DFT-PBEsol run on TiTaC2 in P4/mmm, same cell size and shape as ZrTaC2 finished: mean distance to the closest neighbouring atom = 2.269 angstrom, mean bond length between the Ti site and its 6 nearest neighbours = 2.273 angstrom
DFT-r2SCAN run on ordered Si0.5Ge0.5 in F-43m, same cell size and shape as SiSn finished: mean distance to the closest neighbouring atom = 2.604 angstrom, mean bond length between the Ge site and its 4 nearest neighbours = 2.604 angstrom
DFT-PBEsol run on NaSn3 in Pm-3m, +2.4% [001] uniaxial strain, lateral dimensions fixed finished: mean distance to the closest neighbouring atom = 3.308 angstrom, smallest first-neighbour distance of sodium = 3.308 angstrom, first-shell Na bond distance (max.) = 3.348 angstrom
PBE+D3(BJ) run on Se in P3121, biaxially strained by +4.5% in the (0001) plane, cell otherwise fixed finished: mean distance to the closest neighbouring atom = 2.429 angstrom, smallest first-neighbour distance of selenium = 2.429 angstrom, first-shell Se bond distance (max.) = 2.429 angstrom
DFT-PBEsol run on Nb7Mo in Pm-3, same cell size and shape as W7Mo finished: mean distance to the closest neighbouring atom = 2.562 angstrom, average distance from the Nb site to the atoms in its nearest-neighbour shell = 2.908 angstrom
DFT-PBEsol run on HfNb2TiO8 in Cmm2, biaxially strained by +4.5% in the (010) plane, cell otherwise fixed finished: mean distance to the closest neighbouring atom = 2.020 angstrom, smallest first-neighbour distance of niobium = 1.961 angstrom, first-shell Nb bond distance (max.) = 2.196 angstrom
DFT-PBEsol run on CdZnSnO4 in Pmma, +3% [001] uniaxial strain, lateral dimensions fixed finished: mean distance to the closest neighbouring atom = 2.054 angstrom, smallest first-neighbour distance of tin = 2.004 angstrom, first-shell Sn bond distance (max.) = 2.155 angstrom
DFT-PBE run on CdSiAs2 in I-42d, same cell size and shape as ZnSiAs2 finished: mean distance to the closest neighbouring atom = 2.381 angstrom, mean bond length between the Cd site and its 4 nearest neighbours = 2.566 angstrom
DFT-r2SCAN run on WTeSe, free-standing 2D crystal finished: mean distance to the closest neighbouring atom = 2.598 angstrom, thickness d from the bottommost to the topmost atom = 3.752 angstrom, lattice constant a = 3.434 angstrom, b = 5.925 angstrom, mean bond length between the W site and its 6 nearest neighbours = 2.633 angstrom
DFT-PBE run on Sc2AgSn in F-43m, same cell size and shape as Li2AgSn finished: mean distance to the closest neighbouring atom = 2.854 angstrom, mean bond length between the Sc site and its 8 nearest neighbours = 2.854 angstrom
DFT-PBEsol run on Fe9PtSn2 in Cmmm, +3.6% [100] uniaxial strain, lateral dimensions fixed finished: mean distance to the closest neighbouring atom = 2.604 angstrom, smallest first-neighbour distance of platinum = 2.621 angstrom, first-shell Pt bond distance (max.) = 2.724 angstrom
DFT-PBEsol run on LiYO2 in I41/amd, same cell size and shape as LiInO2 finished: mean distance to the closest neighbouring atom = 2.171 angstrom, mean bond length between the Y site and its 6 nearest neighbours = 2.191 angstrom
DFT-r2SCAN run on PbS in Fm-3m, same cell size and shape as PbSe finished: mean distance to the closest neighbouring atom = 3.089 angstrom, mean bond length between the S site and its 6 nearest neighbours = 3.089 angstrom
DFT-PBE run on ordered Hf0.5Zr0.5O2 in P-4m2, biaxially strained by +2.4% in the (100) plane, cell otherwise fixed finished: mean distance to the closest neighbouring atom = 2.068 angstrom, smallest first-neighbour distance of hafnium = 2.058 angstrom, first-shell Hf bond distance (max.) = 2.079 angstrom
DFT-PBE run on CsSrCl3 in P1, +2.25% shear strain between [100] and [010] finished: mean distance to the closest neighbouring atom = 3.072 angstrom, smallest first-neighbour distance of chlorine = 2.854 angstrom, first-shell Cl bond distance (max.) = 2.860 angstrom
DFT-PBE run on MnTe2 in Pa-3, on the lattice of RuTe2 finished: mean distance to the closest neighbouring atom = 2.660 angstrom, mean bond length between the Mn site and its 6 nearest neighbours = 2.660 angstrom
DFT-PBEsol run on ordered InSb0.5As0.5 in P-4m2 finished: mean distance to the closest neighbouring atom = 2.703 angstrom, lattice constant a = 4.462 angstrom, c lattice constant = 6.305 angstrom, mean bond length between the In site and its 4 nearest neighbours = 2.733 angstrom
DFT-PBEsol run on LiSbSe2, sheet, +2% biaxial strain in its plane finished: mean distance to the closest neighbouring atom = 2.627 angstrom, thickness d from the bottommost to the topmost atom = 8.571 angstrom, smallest first-neighbour distance of selenium = 2.502 angstrom, first-shell Se bond distance (max.) = 2.929 angstrom
DFT-PBEsol run on VNi3 in I4/mmm, same cell size and shape as VPd3 finished: mean distance to the closest neighbouring atom = 2.698 angstrom, mean bond length between the Ni site and its 12 nearest neighbours = 2.706 angstrom
DFT-PBEsol run on ordered Ge0.625Si0.375 in R3m, +2.25% [0001] uniaxial strain, lateral dimensions fixed finished: mean distance to the closest neighbouring atom = 2.421 angstrom, smallest first-neighbour distance of silicon = 2.417 angstrom, first-shell Si bond distance (max.) = 2.437 angstrom
DFT-PBE run on ordered Ge1.5Si1.5N4 in C2, biaxially strained by +2% in the (010) plane, cell otherwise fixed finished: mean distance to the closest neighbouring atom = 1.794 angstrom, smallest first-neighbour distance of silicon = 1.759 angstrom, first-shell Si bond distance (max.) = 1.795 angstrom
DFT-r2SCAN run on RuIr in R-3m, [0001], [1-100] shear strain component = +3.6% finished: mean distance to the closest neighbouring atom = 2.679 angstrom, smallest first-neighbour distance of iridium = 2.679 angstrom, first-shell Ir bond distance (max.) = 2.747 angstrom
DFT-PBEsol run on YZn in Pm-3m, same cell size and shape as LaZn finished: mean distance to the closest neighbouring atom = 3.195 angstrom, mean bond length between the Y site and its 8 nearest neighbours = 3.195 angstrom
PBE+D3(BJ) run on WMoSe2Te2 in P3m1, +2.25% biaxial strain in the (0001) plane, other dimensions held finished: mean distance to the closest neighbouring atom = 2.617 angstrom, smallest first-neighbour distance of molybdenum = 2.558 angstrom, first-shell Mo bond distance (max.) = 2.724 angstrom
DFT-PBEsol run on KLaRu2O6 in Amm2, biaxially strained by +4.5% in the (001) plane, cell otherwise fixed finished: mean distance to the closest neighbouring atom = 2.129 angstrom, smallest first-neighbour distance of oxygen = 1.908 angstrom, first-shell O bond distance (max.) = 2.109 angstrom
DFT-PBE run on TaNbMo2Se8, free-standing 2D crystal, ΔL/L0 = +1.5% along the in-plane direction orthogonal to a shortest lattice vector, other dimensions clamped finished: mean distance to the closest neighbouring atom = 2.571 angstrom, thickness d from the bottommost to the topmost atom = 3.344 angstrom, smallest first-neighbour distance of selenium = 2.562 angstrom, first-shell Se bond distance (max.) = 2.618 angstrom
DFT-PBE run on CuZn2GaSe4 in I-42m, same cell size and shape as CuCd2GaSe4 finished: mean distance to the closest neighbouring atom = 2.558 angstrom, mean bond length between the Zn site and its 4 nearest neighbours = 2.590 angstrom
DFT-PBEsol run on GaSe, sheet finished: mean distance to the closest neighbouring atom = 2.454 angstrom, thickness d from the bottommost to the topmost atom = 4.789 angstrom, lattice constant a = 3.765 angstrom, mean bond length between the Se site and its 3 nearest neighbours = 2.472 angstrom
DFT-PBE run on LiGaSTe in Pm, same cell size and shape as InGaSTe finished: mean distance to the closest neighbouring atom = 2.480 angstrom, mean bond length between the Li site and its 4 nearest neighbours = 2.773 angstrom
DFT-PBEsol run on SnZrSe4, free-standing 2D crystal finished: mean distance to the closest neighbouring atom = 2.685 angstrom, thickness d from the bottommost to the topmost atom = 3.199 angstrom, lattice constant a = 3.716 angstrom, b = 6.685 angstrom, mean bond length between the Zr site and its 6 nearest neighbours = 2.688 angstrom
DFT-PBEsol run on SnSiC2 in P3m1, -3% uniaxial strain along [0001], other dimensions held finished: mean distance to the closest neighbouring atom = 1.956 angstrom, smallest first-neighbour distance of tin = 2.075 angstrom, first-shell Sn bond distance (max.) = 2.149 angstrom
DFT-PBE run on PtNi3Ga4 in R3, +1.5% biaxial strain in the (0001) plane, other dimensions held finished: mean distance to the closest neighbouring atom = 2.466 angstrom, smallest first-neighbour distance of nickel = 2.456 angstrom, first-shell Ni bond distance (max.) = 2.982 angstrom